Calculated properties

[ωB97X-D3(BJ)] the gas-phase protolysis CoCl2 + HCOOH → Co(HCOO)Cl + HCl: entropy of activation ΔS‡ at 298 K and 1 bar for the quartet path, measured from the separated reactants = -144.4 J/(mol K), zero-point vibrational energy contribution to the activation enthalpy from separated reactants, quartet path = -8.3 kJ mol⁻¹
[HSE06 ΔSCF on r²SCAN+rVV10 geometries] La2O3(0001) (hexagonal phase, clean surface), surface O atom (bonded to 4 La; 0.8 Å below the adsorbate-free surface's top heavy atom; one of 2 alike) beside reacted NF3 (split into NO (with O from the slab, on La and O) and 3 × F (on La)), at a coverage of 0.83/nm² (remark: its lab check passed, but had no case like this; other products may be lower; a little less sure, as it converged slowly): O 1s core-level binding energy (CLBE, from the surface's pre-adsorption vacuum level, aligned to one measured peak) = 533.10 eV
[rev-vdW-DF2] reaction Zr(CH3O)(MeCp)2(CH3)* + H* → Zr(MeCp)2(CH3)* + CH3OH* on Si-terminated ZrSi2(021) (axes c < a < b) (remark: this method missed its lab check; only an estimate, as no saddle converged): barrier height from the separately adsorbed reactants = 2.07 eV
[B3LYP-D4/C-PCM] first transition state in the aqueous oxidation of the Ge-Si bond of GeH(OH)2-SiH3 (a cluster model of SiGe) by H2O2 with F⁻, 3 further explicit waters, etchant at 1 mol/L, its parts already together, multistep oxidation; at this point: Si-F forms: internuclear distance of the scissile Ge–Si bond to the leaving group = 2.395 Å, magnitude of the imaginary vibrational frequency = 63 1/cm
[HSE06-D3(BJ)//r²SCAN+rVV10] fluorine-terminated diamond(100) (2×1), a single F on every dimer atom, etch step F(g) → F (on the site's own C), with the surface's C-C parted (the first reaction of F• near the C-C back bond of (*C)2(*CF)CF), cell area 1.01 nm² (remark: this method missed its lab check on barriers; another bond may react more easily; semilocal DFT tends to lower or remove radicals' barriers): energy barrier from the adsorbed state = 2.82 eV, transition-state energy relative to the separated reactants = 2.80 eV, backward reaction barrier = 1.30 eV
[DFT-r2SCAN] Mn replacing Ti at the (101) twin boundary of C54-type TiSi2, 1.24 solute atoms per nm², with a the shortest axis and c the longest (remark: not checked against measurements): E_seg at the most stable site vs. the same site type in bulk TiSi2 (negative if bound) = -0.06 eV
[r²SCAN-D4//ωB97X-D3(BJ)] reactant complex of the gas-phase protolysis Pt(CH3)2(cod) + HBr → Pt(CH3)(cod)Br + CH4, singlet; cod: 1,5-cyclooctadiene (remark: not checked against measurements): relative enthalpy at 298 K (vs. separated reactants) = -38.4 kJ mol⁻¹
[HSE06 on r²SCAN geometries] amorphous GaZnO_x (Ga/Zn = 1/2), Zn atom (bonded to 4 O; 3.03 Å from the defect) at interstitial H (charge -1; as a hydroxyl; nearest metals Ga at 2.3 Å, Zn at 2.4 Å, Zn at 2.6 Å, Zn at 2.7 Å and Zn at 3.0 Å) (remark: such values missed their lab check; a learned potential made the glass; metals trap two of the electrons, and in HSE06 such forms are almost never as stable as charge +1; includes a lasting rearrangement of the glass): electric quadrupole interaction constant C_Q(⁶⁷Zn) = -16.7 MHz